DFT results

compound; system; method; result
[Ce(C6H5O7)(H2O)6] species in an aqueous medium; "capped square antiprismatic, doublet, ligand bound by 1 alcohol OH and 2 carboxyl O, protonated at coordinated alcohol O; ligand, in any protonation state: citrate"; B3LYP-D4/C-PCM with 12 explicit outer waters; "average bond distance between Ce and the carboxyl O of the ligand 2.486 Å; mean Ce–OH(alcohol) bond length 2.560 Å; average Ce–OH₂ bond length 2.647 Å; count of donated hydrogen bonds to outer-sphere water 9; nHB accepted from outer-shell waters 9"
aqueous [Ce(C2H3O2)2(H2O)6]²⁺; "bicapped square antiprismatic, singlet, ligand bound by 4 carboxyl O; ligand, in any protonation state: acetate"; B3LYP-D4/C-PCM with 12 explicit outer waters; "average bond distance between Ce and the carboxyl O of the ligand 2.484 Å; average Ce–OH₂ bond length 2.490 Å; count of donated hydrogen bonds to outer-sphere water 11; nHB accepted from outer-shell waters 3"